DFT results

r²SCAN run on Rh_i in a-SiBCN:H (8% H), in the +1 charge state, mean over the most stable site of each cell (remark: this method missed its lab check; the glass is a bond-switching model; the guest binds to a flaw of the glass in some cells; charge or spin leaves the guest in some cells; an electronic state is unsure) finished: d_min(Rh–X), X = any neighbouring atom = 1.98 Å
r²SCAN run on Si (Fd-3m), Rh on Si's site at the perfect 60° dislocation, Burgers vector 1/2⟨110⟩, line along ⟨110⟩, glide plane (111), core structure: glide set, with a 5/7 ring and its core atoms paired along the line, one defect per 15.4 Å of line finished: nearest-neighbor distance of Rh at the dislocation core, charge state -1 = 2.27 Å, Löwdin Q(Rh), core site, charge state -1 = 0.13 e, separation between the most favourable binding site and the centre of the dislocation core in charge state -1 = 2.5 Å, percentage excess in Voronoi volume, in the pristine core, at its preferred site in charge state -1 = -0.3 %